Relaxed structures from a DFT study of C on N's site next to C on N's site in AlN (P63mc)

They can include metastable forms and reference structures, such as a clean host or a free molecule. Learned potentials proposed many of the starting structures, and made any amorphous part.

A periodic cell (Al150C2N148, charge +2), relaxed in DD-r2SCAN (23.6% exact exchange):
300
Lattice="15.468 0 0 -7.734 13.3956 0 0 0 14.8518" pbc="T T T"
Al -0.002 1.792 0.006
Al 3.096 1.79 0.004
Al 6.188 1.786 0.002
Al 9.278 1.786 0.001
Al 12.369 1.789 0.003
Al -1.549 4.465 0.001
Al 1.543 4.465 0.002
Al 4.638 4.462 0.004
Al 7.731 4.46 0.005
Al 10.826 4.461 0.003
Al -3.09 7.141 0.006
Al -0.003 7.143 0.002
Al 3.086 7.141 0.006
Al -1.543 9.825 0.004
Al 1.542 9.825 0.004
Al 7.733 9.824 0.014
Al -3.086 12.508 0.007
Al 0 12.505 0.002
Al 3.087 12.505 0.005
N -0.003 1.787 1.894
N 3.096 1.789 1.893
N 6.187 1.787 1.891
N 9.278 1.786 1.891
N 12.369 1.787 1.892
N -1.549 4.465 1.891
N 1.544 4.465 1.892
N 4.638 4.464 1.894
N 7.731 4.465 1.895
N 10.825 4.461 1.892
N -3.095 7.143 1.895
N -0.003 7.143 1.892
N 3.091 7.144 1.896
N 6.181 7.131 1.879
N 9.279 7.128 1.874
N -4.627 9.828 1.874
N -1.545 9.825 1.893
N 1.544 9.824 1.894
N 4.625 9.826 1.879
N 7.731 9.823 1.934
N -6.177 12.513 1.874
N -3.091 12.505 1.895
N 0 12.504 1.891
N 3.091 12.502 1.895
N 6.172 12.511 1.874
Al 6.146 8.908 2.425
Al 9.321 8.906 2.417
Al 7.733 11.658 2.417
Al 1.549 0.903 2.47
Al 4.642 0.895 2.475
Al 7.733 0.893 2.474
Al 10.823 0.894 2.475
Al 13.914 0.902 2.47
Al -0.004 3.574 2.475
Al 3.089 3.573 2.472
Al 6.185 3.569 2.475
Al 9.279 3.569 2.475
Al 12.373 3.572 2.473
Al -1.548 6.249 2.475
Al 1.54 6.249 2.475
Al 4.632 6.243 2.475
Al 7.731 6.247 2.471
Al 10.831 6.242 2.47
Al -3.085 8.929 2.47
Al -0.002 8.928 2.472
Al 3.082 8.929 2.475
Al -4.636 11.613 2.464
Al -1.545 11.612 2.475
Al 1.542 11.611 2.475
Al 4.634 11.611 2.471
N 6.156 8.913 4.318
N 9.316 8.91 4.304
N 7.733 11.652 4.304
N 1.546 0.897 4.365
N 4.64 0.892 4.366
N 7.732 0.893 4.365
N 10.824 0.89 4.367
N 13.916 0.895 4.365
N -0.004 3.572 4.367
N 3.089 3.572 4.363
N 6.186 3.572 4.367
N 9.276 3.572 4.367
N 12.372 3.572 4.363
N -1.55 6.249 4.367
N 1.541 6.249 4.367
N 4.636 6.249 4.373
N 10.826 6.247 4.365
N 7.728 6.26 4.376
N -3.092 8.93 4.365
N -0.003 8.928 4.363
N 3.089 8.929 4.373
N -4.647 11.607 4.366
N -1.549 11.611 4.366
N 1.545 11.61 4.367
N 4.644 11.602 4.376
Al 7.741 9.829 4.56
Al -0.003 1.789 4.943
Al 3.096 1.789 4.94
Al 6.188 1.784 4.947
Al 9.276 1.785 4.947
Al 12.367 1.79 4.941
Al -1.551 4.464 4.946
Al 1.542 4.463 4.945
Al 4.636 4.455 4.94
Al 7.731 4.462 4.947
Al 10.826 4.458 4.941
Al -3.093 7.142 4.943
Al -0.006 7.143 4.945
Al 3.082 7.139 4.944
Al 6.176 7.142 4.941
Al 9.287 7.139 4.932
Al -4.633 9.822 4.93
Al -1.544 9.826 4.94
Al 1.535 9.826 4.94
Al 4.632 9.816 4.941
Al -6.186 12.512 4.93
Al -3.093 12.504 4.946
Al -0.003 12.505 4.947
Al 3.088 12.503 4.947
Al 6.185 12.512 4.932
C 7.72 9.816 6.522
N -0.004 1.782 6.842
N 3.101 1.788 6.833
N 6.188 1.784 6.839
N 9.276 1.785 6.839
N 12.36 1.792 6.834
N 4.633 4.442 6.833
N -1.553 4.463 6.839
N 1.542 4.46 6.839
N 7.73 4.469 6.844
N 10.824 4.452 6.834
N -3.1 7.145 6.842
N -0.007 7.144 6.839
N 3.082 7.139 6.844
N 9.29 7.126 6.842
N -4.626 9.823 6.84
N -1.542 9.831 6.833
N 1.521 9.83 6.833
N -6.182 12.517 6.84
N -3.098 12.501 6.842
N -0.002 12.506 6.839
N 3.094 12.499 6.844
N 6.174 12.521 6.842
N 6.154 7.115 6.863
N 4.598 9.811 6.863
Al 1.565 0.931 7.423
Al 4.645 0.895 7.422
Al 7.732 0.893 7.423
Al 10.819 0.895 7.421
Al 13.896 0.933 7.424
Al -0.006 3.575 7.424
Al 3.085 3.565 7.421
Al 6.185 3.563 7.421
Al 9.278 3.565 7.421
Al 12.371 3.571 7.423
Al -1.548 6.246 7.424
Al 1.528 6.241 7.423
Al 4.596 6.194 7.416
Al 7.732 6.24 7.428
Al 10.848 6.211 7.424
Al -3.052 8.929 7.423
Al -0.012 8.928 7.421
Al 3.02 8.922 7.417
Al -4.63 11.616 7.436
Al -1.544 11.614 7.422
Al 1.537 11.614 7.421
Al 4.628 11.615 7.428
Al 9.516 8.792 7.544
Al 7.731 11.884 7.544
Al 5.869 8.748 7.626
C 7.611 9.754 7.747
N 1.556 0.912 9.314
N 4.642 0.898 9.314
N 7.734 0.894 9.315
N 10.828 0.89 9.314
N 13.912 0.9 9.315
N -0.006 3.572 9.313
N 3.087 3.573 9.312
N 6.184 3.577 9.314
N 9.278 3.576 9.314
N 12.371 3.571 9.313
N -1.551 6.248 9.313
N 1.534 6.245 9.313
N 4.616 6.236 9.311
N 10.828 6.241 9.315
N 7.727 6.278 9.322
N -3.074 8.93 9.314
N -0.003 8.926 9.312
N 3.067 8.918 9.311
N -4.639 11.612 9.329
N -1.543 11.61 9.314
N 1.549 11.606 9.314
N 4.659 11.592 9.322
N 9.384 8.892 9.396
N 7.752 11.719 9.396
Al 7.872 9.904 9.84
Al -0.002 1.794 9.904
Al 3.103 1.797 9.907
Al 6.19 1.786 9.902
Al 9.278 1.786 9.901
Al 12.366 1.795 9.906
Al 4.629 4.442 9.908
Al -1.551 4.464 9.902
Al 1.538 4.461 9.902
Al 7.732 4.453 9.903
Al 10.83 4.455 9.906
Al -3.089 7.14 9.904
Al -0.009 7.14 9.902
Al 3.066 7.129 9.907
Al 6.151 7.057 9.94
Al -1.533 9.827 9.907
Al 1.52 9.827 9.908
Al 4.546 9.837 9.94
Al -3.077 12.513 9.905
Al 0.001 12.507 9.902
Al 3.081 12.508 9.903
Al 9.301 7.106 9.955
Al -4.567 9.841 9.956
Al 6.163 12.541 9.955
Al -6.136 12.559 9.956
N 7.726 9.82 11.721
N -0.001 1.785 11.792
N 3.096 1.789 11.793
N 6.188 1.789 11.79
N 9.28 1.787 11.79
N 12.371 1.786 11.793
N -1.55 4.464 11.791
N 1.544 4.464 11.791
N 4.639 4.467 11.792
N 7.73 4.468 11.787
N 10.825 4.464 11.793
N -3.096 7.145 11.792
N -0.003 7.144 11.791
N 3.087 7.142 11.79
N 6.179 7.149 11.791
N 9.28 7.135 11.82
N -4.628 9.832 11.824
N -1.544 9.825 11.793
N 1.547 9.823 11.792
N 4.639 9.815 11.791
N -6.175 12.511 11.824
N -3.087 12.507 11.792
N 0.002 12.503 11.79
N 3.093 12.499 11.787
N 6.177 12.508 11.82
Al 1.548 0.91 12.393
Al 4.644 0.898 12.381
Al 7.734 0.894 12.378
Al 10.824 0.895 12.38
Al 13.918 0.908 12.391
Al -0.004 3.574 12.379
Al 3.089 3.573 12.383
Al 6.185 3.57 12.381
Al 9.28 3.57 12.38
Al 12.373 3.572 12.381
Al -1.548 6.249 12.379
Al 1.537 6.246 12.381
Al 4.621 6.244 12.389
Al 7.734 6.24 12.391
Al 10.838 6.242 12.391
Al -3.079 8.925 12.393
Al -0.002 8.928 12.383
Al 3.076 8.918 12.389
Al 6.191 8.934 12.375
Al 9.286 8.928 12.375
Al -4.623 11.621 12.4
Al -1.542 11.612 12.381
Al 1.543 11.611 12.381
Al 4.63 11.617 12.391
Al 7.734 11.617 12.375
N 1.545 0.902 14.273
N 4.64 0.895 14.269
N 7.733 0.893 14.267
N 10.826 0.891 14.268
N 13.919 0.899 14.272
N -0.002 3.573 14.267
N 3.092 3.575 14.27
N 6.185 3.574 14.269
N 9.277 3.573 14.268
N 12.372 3.572 14.269
N 7.727 6.248 14.266
N 10.831 6.249 14.272
N -1.548 6.25 14.267
N 1.544 6.251 14.268
N 4.635 6.252 14.267
N -3.088 8.926 14.273
N 0 8.929 14.27
N 3.09 8.927 14.267
N 6.191 8.934 14.265
N 9.272 8.935 14.269
N -4.633 11.615 14.275
N -1.546 11.61 14.269
N 1.546 11.609 14.269
N 4.633 11.607 14.266
N 7.733 11.601 14.269
Al 6.182 7.135 14.845
Al 9.28 7.134 14.838
Al -4.63 9.828 14.839
Al 4.629 9.825 14.845
Al -6.179 12.511 14.839
Al 6.177 12.509 14.838

A periodic cell (Al150C2N148), relaxed in DD-r2SCAN (23.6% exact exchange):
300
Lattice="15.468 0 0 -7.734 13.3956 0 0 0 14.8518" pbc="T T T"
Al 0 1.79 0.009
Al 3.096 1.789 0.006
Al 6.188 1.787 -0.001
Al 12.374 1.788 0.003
Al -1.545 4.467 0.002
Al 10.828 4.466 0.003
Al -3.09 7.144 0.009
Al 9.282 7.148 0
Al -4.64 9.823 0.016
Al -1.544 9.825 0.006
Al -6.188 12.505 0.016
Al -3.092 12.505 0.013
Al 0 12.504 -0.001
Al 6.19 12.504 0
N -0.005 1.784 1.898
N 3.086 1.778 1.896
N 6.181 1.782 1.89
N 9.276 1.784 1.888
N 12.371 1.784 1.893
N -1.55 4.464 1.893
N 1.541 4.462 1.885
N 4.633 4.456 1.873
N 7.73 4.461 1.882
N 10.823 4.465 1.893
N -3.099 7.143 1.898
N -0.007 7.143 1.885
N 3.083 7.139 1.862
N 6.178 7.138 1.886
N 9.275 7.148 1.897
N -4.657 9.818 1.913
N -1.558 9.823 1.896
N 1.534 9.824 1.873
N 4.63 9.821 1.886
N 7.718 9.815 1.901
N -6.202 12.493 1.913
N -3.103 12.498 1.903
N -0.008 12.501 1.89
N 3.087 12.503 1.882
N 6.186 12.498 1.897
Al 4.621 6.239 2.446
Al 3.072 8.922 2.446
Al 1.538 0.886 2.486
Al 4.634 0.889 2.48
Al 7.729 0.891 2.473
Al 10.822 0.893 2.471
Al 13.917 0.89 2.48
Al -0.005 3.57 2.477
Al 3.085 3.565 2.468
Al 6.181 3.568 2.466
Al 9.277 3.569 2.471
Al 12.371 3.571 2.476
Al -1.552 6.25 2.477
Al 1.538 6.247 2.463
Al 7.733 6.243 2.464
Al 10.822 6.25 2.479
Al -3.105 8.928 2.485
Al -0.011 8.928 2.468
Al 6.17 8.921 2.47
Al 9.261 8.929 2.498
Al -4.651 11.605 2.494
Al -1.554 11.608 2.48
Al 1.539 11.608 2.466
Al 4.632 11.614 2.464
Al 7.722 11.595 2.498
N 4.602 6.222 4.328
N 3.048 8.914 4.328
N 1.531 0.874 4.377
N 4.63 0.884 4.37
N 7.726 0.89 4.363
N 10.82 0.894 4.361
N 13.914 0.886 4.37
N -0.01 3.565 4.367
N 3.076 3.555 4.358
N 6.177 3.564 4.357
N 9.276 3.567 4.361
N 12.369 3.57 4.366
N -1.559 6.248 4.367
N 1.528 6.241 4.355
N 7.733 6.236 4.351
N 10.817 6.25 4.37
N -3.119 8.928 4.377
N -0.024 8.925 4.358
N 6.133 8.9 4.377
N 9.233 8.931 4.414
N -4.659 11.6 4.387
N -1.56 11.606 4.37
N 1.534 11.607 4.357
N 4.625 11.618 4.351
N 7.709 11.569 4.414
Al 6.178 1.778 4.949
Al 9.273 1.783 4.948
Al 4.622 4.443 4.936
Al 1.536 4.457 4.946
Al 7.728 4.45 4.944
Al -0.013 7.141 4.946
Al 3.072 7.133 4.928
Al 6.157 7.08 4.891
Al 1.517 9.82 4.936
Al 4.569 9.831 4.891
Al -0.012 12.5 4.949
Al 3.077 12.506 4.944
Al -0.009 1.78 4.958
Al 3.08 1.772 4.952
Al 12.367 1.785 4.95
Al -1.554 4.462 4.952
Al 10.822 4.461 4.95
Al -3.104 7.141 4.958
Al 9.27 7.132 4.971
Al -4.665 9.817 4.981
Al -1.567 9.82 4.952
Al 7.658 9.781 4.992
Al -6.206 12.486 4.981
Al -3.109 12.495 4.961
Al 6.17 12.501 4.971
N -0.005 1.788 6.849
N 3.085 1.776 6.842
N 6.18 1.777 6.839
N 9.274 1.783 6.837
N 12.365 1.793 6.84
N 4.621 4.428 6.827
N 7.731 4.448 6.831
N -1.55 4.464 6.843
N 1.541 4.461 6.838
N 10.828 4.455 6.84
N 6.135 7.028 6.759
N -3.096 7.14 6.849
N -0.008 7.143 6.838
N 3.078 7.136 6.823
N -1.561 9.823 6.842
N 1.504 9.827 6.826
N 4.512 9.838 6.759
N -0.013 12.503 6.839
N 3.076 12.51 6.831
N 9.294 7.112 6.855
N -4.649 9.812 6.868
N -6.203 12.502 6.868
N -3.108 12.495 6.852
N 6.165 12.531 6.855
Al 5.959 8.8 7.206
C 7.625 9.762 7.171
Al 1.542 0.896 7.439
Al 4.634 0.887 7.429
Al 7.729 0.891 7.424
Al 10.821 0.896 7.424
Al 13.907 0.912 7.437
Al -0.004 3.573 7.43
Al 3.081 3.556 7.425
Al 6.183 3.562 7.417
Al 9.279 3.566 7.424
Al 12.372 3.572 7.429
Al -1.549 6.249 7.43
Al 1.535 6.246 7.42
Al 4.604 6.199 7.404
Al 7.732 6.238 7.406
Al 10.836 6.231 7.437
Al -3.094 8.927 7.439
Al -0.021 8.929 7.425
Al 3.029 8.927 7.404
Al -1.556 11.608 7.429
Al 1.535 11.613 7.417
Al 4.627 11.616 7.406
Al 9.318 8.872 7.528
Al -4.657 11.601 7.451
Al 7.701 11.672 7.529
C 6.342 9.021 9.108
N 1.565 0.926 9.329
N 4.646 0.899 9.321
N 7.737 0.896 9.316
N 10.827 0.908 9.316
N 13.925 0.92 9.327
N 0.008 3.584 9.32
N 3.103 3.585 9.315
N 6.194 3.572 9.31
N 9.292 3.566 9.316
N 12.382 3.578 9.32
N 7.784 6.218 9.294
N 10.852 6.242 9.327
N -1.534 6.254 9.32
N 1.562 6.261 9.311
N 4.662 6.256 9.293
N -3.057 8.932 9.328
N 0.015 8.934 9.315
N 3.108 8.948 9.292
N -4.625 11.619 9.343
N -1.539 11.613 9.321
N 1.549 11.617 9.31
N 4.636 11.671 9.294
N 9.389 8.917 9.404
N 7.775 11.712 9.404
Al 6.26 7.136 9.815
Al 4.668 9.892 9.815
Al 0.009 1.8 9.91
Al 3.108 1.805 9.909
Al 6.192 1.789 9.9
Al 9.283 1.788 9.902
Al 12.375 1.797 9.906
Al -1.54 4.47 9.905
Al 1.556 4.475 9.899
Al 4.653 4.473 9.894
Al 7.748 4.453 9.895
Al 10.836 4.462 9.906
Al -3.078 7.146 9.91
Al 0.012 7.149 9.899
Al 9.311 7.134 9.925
Al 3.118 7.159 9.882
Al -4.577 9.835 9.944
Al -1.524 9.828 9.909
Al 1.559 9.832 9.894
Al 7.856 9.895 9.907
Al -3.079 12.512 9.912
Al 0.004 12.507 9.9
Al 3.089 12.523 9.895
Al 6.192 12.536 9.925
Al -6.146 12.553 9.944
N 6.208 7.169 11.732
N 4.672 9.831 11.732
N 0.008 1.794 11.803
N 3.105 1.799 11.8
N 6.193 1.791 11.792
N 9.284 1.789 11.793
N 12.378 1.793 11.798
N -1.541 4.469 11.796
N 1.555 4.473 11.79
N 4.652 4.477 11.784
N 7.74 4.469 11.788
N 10.834 4.466 11.798
N -3.083 7.149 11.803
N 0.009 7.149 11.79
N 9.295 7.141 11.811
N 3.107 7.153 11.773
N -4.607 9.839 11.829
N -1.531 9.828 11.8
N 1.561 9.829 11.784
N 7.774 9.848 11.805
N -6.158 12.526 11.829
N -3.08 12.512 11.804
N 0.007 12.507 11.792
N 3.1 12.508 11.788
N 6.191 12.518 11.811
Al 4.662 6.27 12.344
Al 3.119 8.941 12.344
Al 6.218 8.949 12.343
Al 1.558 0.911 12.396
Al 4.648 0.9 12.383
Al 7.738 0.896 12.376
Al 10.832 0.897 12.377
Al 13.926 0.905 12.387
Al 0.007 3.58 12.379
Al 3.103 3.585 12.374
Al 6.194 3.577 12.371
Al 9.286 3.575 12.377
Al 12.38 3.576 12.381
Al -1.537 6.255 12.379
Al 1.559 6.259 12.365
Al 7.741 6.259 12.364
Al 10.839 6.251 12.387
Al -3.073 8.933 12.396
Al 0.015 8.934 12.374
Al 9.305 8.937 12.381
Al -4.622 11.621 12.405
Al -1.537 11.614 12.383
Al 1.554 11.615 12.371
Al 4.65 11.613 12.364
Al 7.751 11.629 12.381
N 4.65 6.257 14.243
N 3.103 8.937 14.243
N 6.191 8.934 14.248
N 1.548 0.898 14.285
N 4.641 0.894 14.274
N 7.734 0.894 14.267
N 10.829 0.895 14.267
N 13.923 0.897 14.277
N 0.002 3.575 14.27
N 3.095 3.575 14.264
N 6.189 3.572 14.261
N 9.282 3.574 14.267
N 12.376 3.574 14.272
N -1.544 6.253 14.27
N 1.55 6.254 14.255
N 7.732 6.256 14.26
N 10.831 6.252 14.277
N -3.089 8.931 14.285
N 0.003 8.932 14.264
N 9.286 8.933 14.277
N -4.637 11.612 14.294
N -1.546 11.611 14.274
N 1.547 11.613 14.261
N 4.643 11.608 14.26
N 7.738 11.614 14.277
Al 9.281 1.787 14.849
Al 1.548 4.469 14.847
Al 4.643 4.468 14.835
Al 7.734 4.467 14.843
Al 0.003 7.146 14.847
Al 3.097 7.148 14.824
Al 6.189 7.15 14.841
Al 1.55 9.826 14.835
Al 4.645 9.824 14.841
Al 7.736 9.826 14.85
Al 3.094 12.503 14.843

A periodic cell (Al150C2N148, charge -1, net moment 1 μB), relaxed in DD-r2SCAN (23.6% exact exchange):
300
Lattice="15.468 0 0 -7.734 13.3956 0 0 0 14.8518" pbc="T T T"
Al 0 1.791 0.003
Al 3.094 1.803 0.012
Al 6.184 1.803 0.012
Al 9.278 1.791 0.003
Al 12.373 1.789 0.001
Al -1.547 4.467 0.001
Al 1.551 4.468 0.01
Al 4.639 4.507 0.009
Al 7.727 4.468 0.01
Al 10.825 4.467 0.001
Al -3.095 7.146 0
Al -4.642 9.827 0
Al -1.548 9.827 0
Al -6.187 12.51 0.001
Al -3.095 12.513 0.006
Al -0.003 12.51 0.001
Al 3.091 12.506 -0.001
Al 6.187 12.506 -0.001
N 3.054 7.201 1.846
N 6.224 7.201 1.846
N -0.008 1.784 1.895
N 3.073 1.767 1.897
N 6.205 1.767 1.897
N 9.286 1.784 1.895
N 12.373 1.786 1.892
N -1.557 4.466 1.891
N 1.51 4.462 1.896
N 7.768 4.462 1.896
N 10.835 4.466 1.891
N -3.095 7.147 1.889
N -0.008 7.149 1.885
N 9.286 7.149 1.885
N -4.639 9.827 1.89
N -1.551 9.827 1.89
N 1.534 9.84 1.883
N 4.639 9.834 1.884
N 7.744 9.84 1.883
N -6.19 12.5 1.89
N -3.095 12.506 1.895
N 0 12.5 1.89
N 3.092 12.505 1.891
N 6.186 12.505 1.891
C 4.639 4.472 1.965
Al 4.639 6.35 2.413
Al 1.539 0.887 2.481
Al 4.639 0.907 2.48
Al 7.739 0.887 2.481
Al 10.828 0.892 2.478
Al 13.918 0.892 2.478
Al -0.014 3.572 2.482
Al 3.06 3.561 2.519
Al 6.218 3.561 2.519
Al 9.292 3.572 2.482
Al 12.373 3.572 2.478
Al -1.548 6.252 2.474
Al 1.551 6.252 2.467
Al 7.727 6.252 2.467
Al 10.826 6.252 2.474
Al -3.095 8.932 2.474
Al -0.002 8.932 2.471
Al 9.28 8.932 2.471
Al 3.08 8.951 2.471
Al 6.198 8.951 2.471
Al -4.641 11.613 2.475
Al -1.549 11.613 2.475
Al 1.543 11.614 2.475
Al 4.639 11.612 2.475
Al 7.735 11.614 2.475
N 1.533 0.873 4.373
N 4.639 0.881 4.376
N 7.745 0.873 4.373
N 10.83 0.888 4.369
N 13.916 0.888 4.369
N 3.046 3.515 4.413
N 6.232 3.515 4.413
N -0.015 3.564 4.373
N 9.293 3.564 4.374
N 12.373 3.567 4.369
N -1.56 6.249 4.365
N 1.499 6.246 4.358
C 4.639 6.227 4.365
N 7.779 6.246 4.358
N 10.838 6.249 4.366
N -3.095 8.93 4.366
N -0.009 8.932 4.365
N 3.071 8.949 4.361
N 6.207 8.949 4.361
N 9.287 8.932 4.365
N -4.642 11.606 4.368
N -1.548 11.606 4.368
N 1.544 11.611 4.367
N 4.639 11.605 4.366
N 7.734 11.611 4.367
Al 4.639 4.407 4.93
Al -0.017 7.144 4.947
Al 3.051 7.138 4.926
Al 6.227 7.138 4.926
Al 9.295 7.144 4.947
Al 1.538 9.827 4.95
Al 4.639 9.807 4.941
Al 7.74 9.827 4.95
Al 3.093 12.497 4.95
Al 6.185 12.497 4.95
Al -0.003 1.781 4.953
Al 3.08 1.757 4.968
Al 6.198 1.757 4.968
Al 9.282 1.781 4.953
Al 12.373 1.783 4.952
Al -1.552 4.464 4.952
Al 1.539 4.461 4.956
Al 7.739 4.461 4.956
Al 10.83 4.464 4.952
Al -3.095 7.144 4.951
Al -4.64 9.823 4.95
Al -1.55 9.823 4.95
Al -6.191 12.494 4.955
Al -3.095 12.497 4.952
Al 0.001 12.494 4.955
N -0.003 1.781 6.846
N 9.282 1.781 6.846
N 12.373 1.784 6.844
N -1.552 4.464 6.845
N 10.83 4.464 6.845
N -3.095 7.144 6.843
N -0.01 7.144 6.841
N 3.075 7.147 6.839
N 6.203 7.147 6.839
N 9.288 7.144 6.841
N -4.64 9.821 6.843
N -1.55 9.821 6.843
N 1.54 9.824 6.842
N 4.639 9.82 6.836
N 7.738 9.824 6.842
N -6.19 12.495 6.847
N -3.095 12.493 6.846
N 0 12.495 6.847
N 3.092 12.499 6.842
N 6.186 12.5 6.842
N 3.088 1.762 6.859
N 6.19 1.762 6.859
N 4.639 4.425 6.857
N 1.537 4.463 6.85
N 7.741 4.463 6.85
Al 1.541 0.884 7.433
Al 4.639 0.883 7.434
Al 7.737 0.884 7.433
Al 10.827 0.889 7.427
Al 13.919 0.889 7.427
Al -0.004 3.569 7.427
Al 3.09 3.559 7.419
Al 6.188 3.559 7.419
Al 9.282 3.569 7.427
Al 12.373 3.57 7.428
Al -1.55 6.25 7.427
Al 1.541 6.249 7.421
Al 4.639 6.235 7.365
Al 7.737 6.249 7.421
Al 10.828 6.25 7.427
Al -3.095 8.929 7.426
Al -0.003 8.928 7.424
Al 3.09 8.925 7.415
Al 6.188 8.925 7.415
Al 9.281 8.928 7.424
Al -4.642 11.606 7.429
Al -1.548 11.606 7.429
Al 1.546 11.606 7.427
Al 4.639 11.604 7.42
Al 7.732 11.606 7.427
N 1.542 0.889 9.323
N 4.639 0.888 9.324
N 7.736 0.889 9.323
N 10.827 0.892 9.318
N 13.919 0.892 9.318
N -0.006 3.569 9.318
N 3.086 3.566 9.315
N 6.192 3.566 9.315
N 9.284 3.569 9.318
N 12.373 3.571 9.319
N -1.55 6.25 9.318
N 1.54 6.25 9.313
N 4.639 6.251 9.286
N 7.738 6.25 9.313
N 10.828 6.25 9.318
N -3.095 8.93 9.318
N -0.004 8.93 9.315
N 3.091 8.934 9.309
N 6.187 8.934 9.309
N 9.282 8.93 9.315
N -4.642 11.609 9.32
N -1.548 11.609 9.32
N 1.546 11.61 9.317
N 4.639 11.611 9.312
N 7.732 11.61 9.317
Al -0.003 1.785 9.903
Al 3.091 1.785 9.901
Al 6.187 1.785 9.901
Al 9.281 1.785 9.903
Al 12.373 1.785 9.902
Al -1.548 4.464 9.902
Al 1.545 4.463 9.894
Al 4.639 4.466 9.877
Al 7.733 4.463 9.894
Al 10.826 4.464 9.902
Al -3.095 7.144 9.902
Al -0.002 7.144 9.899
Al 3.095 7.141 9.878
Al 6.183 7.141 9.878
Al 9.28 7.144 9.899
Al -4.642 9.823 9.902
Al -1.548 9.823 9.902
Al 1.545 9.823 9.895
Al 4.639 9.823 9.889
Al 7.733 9.823 9.895
Al -6.189 12.502 9.904
Al -3.095 12.502 9.907
Al -0.001 12.502 9.904
Al 3.093 12.502 9.899
Al 6.185 12.502 9.899
N -0.002 1.788 11.793
N 3.093 1.788 11.791
N 6.185 1.788 11.791
N 9.28 1.788 11.793
N 12.373 1.787 11.793
N -1.549 4.466 11.792
N 1.543 4.467 11.784
N 4.639 4.472 11.773
N 7.735 4.467 11.784
N 10.827 4.466 11.792
N -3.095 7.146 11.792
N -0.004 7.147 11.788
N 9.282 7.147 11.788
N 3.088 7.15 11.771
N 6.19 7.15 11.771
N -4.641 9.826 11.792
N -1.549 9.826 11.792
N 1.542 9.829 11.784
N 4.639 9.83 11.778
N 7.737 9.829 11.784
N -6.187 12.506 11.794
N -3.095 12.505 11.797
N -0.003 12.506 11.794
N 3.092 12.505 11.79
N 6.186 12.505 11.79
Al 1.548 0.898 12.38
Al 4.639 0.9 12.382
Al 7.73 0.898 12.38
Al 10.825 0.895 12.378
Al 13.921 0.895 12.378
Al 0.001 3.575 12.378
Al 3.096 3.579 12.371
Al 6.182 3.579 12.371
Al 9.277 3.575 12.378
Al 12.373 3.574 12.378
Al -1.548 6.253 12.376
Al 1.546 6.252 12.366
Al 4.639 6.26 12.353
Al 7.732 6.252 12.366
Al 10.826 6.253 12.376
Al -3.095 8.932 12.377
Al -0.001 8.932 12.374
Al 3.092 8.936 12.36
Al 6.186 8.936 12.36
Al 9.279 8.932 12.374
Al -4.641 11.613 12.38
Al -1.549 11.613 12.38
Al 1.544 11.613 12.374
Al 4.639 11.612 12.373
Al 7.734 11.613 12.374
N 4.639 6.286 14.231
N 3.089 8.951 14.244
N 6.189 8.951 14.244
N 1.547 0.9 14.268
N 4.639 0.901 14.272
N 7.731 0.9 14.268
N 10.826 0.897 14.268
N 13.92 0.897 14.268
N -0.002 3.575 14.267
N 3.093 3.582 14.256
N 6.185 3.582 14.256
N 9.28 3.575 14.267
N 12.373 3.574 14.267
N -1.549 6.253 14.266
N 1.541 6.253 14.254
N 7.737 6.253 14.254
N 10.827 6.253 14.266
N -3.095 8.933 14.267
N -0.003 8.935 14.263
N 9.281 8.935 14.263
N -4.64 11.614 14.269
N -1.55 11.614 14.269
N 1.543 11.618 14.263
N 4.639 11.617 14.263
N 7.735 11.618 14.263
Al 0 7.146 14.85
Al 9.278 7.146 14.85
Al 3.085 7.163 14.826
Al 6.193 7.163 14.826
Al 1.544 9.831 14.846
Al 4.639 9.828 14.843
Al 7.734 9.831 14.846
